DFT results

| crystal | space group | method | result |
|---|---|---|---|
| SrCr$_2$F$_6$ | C2/m | r2SCAN+U | electrons per atom (filled shells, Cr 3d) 4.3; band centre from the valence band top (filled shells, Cr 3d) -1.64 eV; electrons per atom (filled shells, F 2p) 5.7; band centre from the valence band top (filled shells, F 2p) -5.98 eV |
| Heusler Ni$_2$TiGa | Fm-3m | DFT (r2SCAN) | electrons per atom (filled shells, Ni 3d) 8.8; band centre from the Fermi level (filled shells, Ni 3d) -2.35 eV; electrons per atom (filled shells, Ti 3d) 2.9; band centre from the Fermi level (filled shells, Ti 3d) -2.60 eV; electrons per atom (filled shells, Ga 4s) 1.2; band centre from the Fermi level (filled shells, Ga 4s) -7.81 eV |
| PdCuAs | I4mm | DFT (r2SCAN) | electrons per atom (filled shells, As 4p) 3.6; band centre from the Fermi level (filled shells, As 4p) -4.43 eV |
| Sc$_6$SiP$_2$Se$_3$ | C2/m | DFT (r2SCAN) | electrons per atom (filled shells, Se 4p) 4.8; band centre from the Fermi level (filled shells, Se 4p) -4.59 eV |